| Compound | Space group | Theory | ΔHf [eV atom⁻¹] |
|---|---|---|---|
| Ca4Co4B3C | I4mm | DFT (PBEsol) | -0.32 |